Calculated properties

HSE12s run on Mo2GaC in R-3m finished: cell volume per atom = 13.3 Å^3/atom